r2SCAN+rVV10 run on amorphous SiO2, one He atom, at one cell's bottleneck, in a ring of 9 Si and 9 O atoms, centred 2.63 Å from the nearest atom of the undisturbed glass, closest contact He to O 2.66 Å (remark: a learned potential made the glass) finished: length of the hop over the barrier = 3.9 Å, largest net move of an atom of the glass in the hop over the barrier = 0.0 Å, barrier of that single hop from its shallower side (at coarser settings) = 0.03 eV, barrier of that single hop from its deeper side (at coarser settings) = 0.05 eV